CaY₂O₂ (I4/mmm) was studied in r2SCAN+D3(BJ), where its calculated E_gap equals 0.00 eV. The (110) surface plane of MgRhSb (F4̄3m) (6.6 Å film) was studied in HISS, where its calculated E_gap equals 0.00 eV. Within HSEsol, Ge₃SSeTe (Cm) is found to have a calculated E_gap of 0.55 eV. The (110) surface plane of cesium hexachloroselenate (Cs₂SeCl₆) (Fm3̄m) (7.3 Å film) was studied in optB88-vdW, where its calculated E_gap equals 2.96 eV.